the gas-phase reaction Ti(NH2)(OMe)3 → Ti(OMe)3 + NH2 / PBE0-D3(BJ) / d_reactant(Ti-N), leaving ligand 1.893 angstrom / Wiberg-Mayer bond order to the leaving group (total) 1.03 / relaxed stretching force constant of the bond being broken 325 N/m / net Bader charge on the leaving group in the reactant -0.54 e / electronic dissociation energy to unrelaxed fragments 395 kJ mol⁻¹
gas-phase reaction TiCl4(NCMe) → TiCl4 + MeCN, NCMe: acetonitrile / PBE0-D3(BJ) / d_reactant(Ti-N), leaving ligand 2.267 angstrom / Wiberg-Mayer bond order to the leaving group (total) 0.27 / relaxed stretching force constant of the bond being broken 60 N/m / net Bader charge on the leaving group in the reactant 0.05 e / electronic dissociation energy to unrelaxed fragments 79 kJ mol⁻¹
the gas-phase reaction Ti(NMe2)3(NSi2H6) → Ti(NMe2)3 + NSi2H6, NSi2H6: disilylamido / PBE0-D3(BJ) / d_reactant(Ti-N), leaving ligand 1.939 angstrom / Wiberg-Mayer bond order to the leaving group (total) 0.82 / relaxed stretching force constant of the bond being broken 239 N/m / net Bader charge on the leaving group in the reactant -0.62 e / electronic dissociation energy to unrelaxed fragments 462 kJ mol⁻¹